At the SevenNet-0 (machine-learned potential) level, Sc2NiAl (P4/mmm) (remark: without LO-TO splitting) shows a maximum zone-center phonon frequency (no LO-TO splitting) of 213 cm⁻¹.
According to GGA-PBEsol, VCoSi (R-3m) (remark: without LO-TO splitting) has a maximum zone-center phonon frequency (no LO-TO splitting) of 379 cm⁻¹.
According to GGA-PBEsol, Mg2Y3Sc (P4/mmm) (remark: without LO-TO splitting) has a maximum zone-center phonon frequency (no LO-TO splitting) of 226 cm⁻¹.
At the GGA-PBEsol level, Sc5CN4 (I4/m) (remark: without LO-TO splitting) shows a maximum zone-center phonon frequency (no LO-TO splitting) of 547 cm⁻¹.